Compound & Symmetry & System & Theory & Remark & Mean electron effective mass [m_e] \\
\hline
Pb2BeSTe2 & I4/mmm & - & GGA-PBEsol & - & 0.25 \\
KGaSe2 & I-42d & on the lattice of KInSe2 & MS2 & - & 0.36 \\
Al7P4Sb3 & R3 & -3% biaxial strain in the (11-20) plane & GGA-PBEsol & - & 0.31 \\
Rb₂AgBr₇ & I4/mmm, #139 & - & HSE & - & 0.32 \\
Mg2CuAlSe4 & I-4 & at 6 GPa & GGA-PBEsol & - & 0.17 \\
Mg2LaTaO6 & R-3 & +3% uniaxial strain along [11-20], other dimensions held & AM05 & doubtful & 1.00 \\
Na₄Li₄HfSnO₈ & P1̄, #2 & - & r²SCAN & - & 0.48 \\
MgCdHg₂S₄ & R3m, #160 & - & r²SCAN & - & 0.10 \\